DFT results

We ran hybrid DFT (HSE06) on NiCuSb2 (space group P-3m1) (-2% biaxial strain in the (11-20) plane) and found that its calculated E_gap is 0.00 eV.

When Sr2AuAs (space group Fm-3m) is calculated with hybrid DFT (HSE06), the calculated E_gap is 0.80 eV.

We ran DFT (r2SCAN) on trigonal Na3In2GaO6 (space group P-31m) (-1% [0001] uniaxial strain) and found that its calculated E_gap is 2.92 eV.

When tetragonal Ag4TiSe4 (space group I-42m) is calculated with PBE0+SOC, the calculated E_gap is 2.66 eV.

When monoclinic Ti3S5Se (space group Cm) (cell parameters taken from Ge3S5Se) is calculated with r2SCAN+rVV10, the calculated E_gap is 0.00 eV.

We ran AM05 on tetragonal KCsLi2S2 (space group P4mm) and found that its calculated E_gap is 2.64 eV.

When orthorhombic Ti2ZnGe3 (space group Amm2) (-2% (100) biaxial strain) is calculated with HSE12s, the calculated E_gap is 0.00 eV.

When tetragonal Sc2GaN3 (space group I4/mmm) (+2% (001) biaxial strain) is calculated with hybrid DFT (HSE06), the calculated E_gap is 1.52 eV.